formula & system & theory & remark & result \\
\hline
a-SiO$_2$ (4.1 OH/nm²) & O atom (in a molecule with no bond to the surface; bonded to C and Si; one of 4 alike) of intact adsorbed Si(OEt)4, coverage 0.69 per nm² & r²SCAN+rVV10 & one small patch, and a learned potential made the glass; the surface is metastable, as it has a lower form & bond length O-C 1.44 Å; bond length O-Si 1.62 Å; height above the adsorbate-free surface's top heavy atom 1.8 Å \\
hydroxylated α-Al$_2$O$_3$(0001) (15.3 bridging OH/nm²) & O atom (in C13H17HfO; bonded to C and Hf; accepting an H bond from O) of the adsorbed product of the step O-H* + Hf(MeCp)2Me(OMe) → O-Hf(MeCp)2(OMe)* + CH4, coverage 0.73 per nm² & r²SCAN+rVV10 & the product may have lower forms & bond length O-C 1.39 Å; bond length O-Hf 2.00 Å; hydrogen-bond length from H to its acceptor (accepted from O) 1.71 Å; height above the adsorbate-free surface's top heavy atom 2.2 Å \\
β-Si$_3$N$_4$(0001) termination carrying 6.0 NH$_2$ + 6.0 NH per nm² & O atom (in C6O6W; bonded to C, and to Si of the surface) of reacted W(CO)6 (turned into C6H2NO6W (with NH2 from the slab, on Si)), coverage 0.67 per nm² & r²SCAN+rVV10 & other products may be lower & bond length O-C 1.32 Å; bond length O-Si (to the surface) 1.71 Å; height above the adsorbate-free surface's top heavy atom -0.1 Å \\
bare Si(100), with buckled dimers (p(2×2)) & O atom (in CO; bonded to C) of reacted Mo(CO)6 (split into C5MoO5 (on Si) and CO (on Si)), coverage 0.85 per nm² & r²SCAN+rVV10 & other products may be lower & bond length O-C 1.14 Å; height above the adsorbate-free surface's top heavy atom 1.9 Å \\
hydroxylated monoclinic HfO2(-111), with 2.3 terminal OH and 2.3 bridging OH per nm² & O atom (bonded to C and Si) of intact adsorbed (3-aminopropyl)triethoxysilane, coverage 0.76 per nm² & r²SCAN+rVV10 & partly dissociated, with a bond stretched by over 18%; a bond of the surface opens & bond length O-C 1.41 Å; bond length O-Si 1.67 Å; height above the adsorbate-free surface's top heavy atom 1.5 Å \\
gaseous formic acid (HCOOH) & O atom (bonded to C), isolated molecule & r²SCAN+rVV10 & - & bond length O-C 1.20 Å \\
clean W(110) surface & O atom (in C5MoO5; bonded to C, and to W of the surface) of the adsorbed product of the step Mo(CO)6 → Mo(CO)5* + CO*, coverage 0.88 per nm² & r²SCAN+rVV10 & the product may have lower forms & bond length O-C 1.31 Å; bond length O-W (to the surface) 2.06 Å; height above the adsorbate-free surface's top heavy atom 2.1 Å \\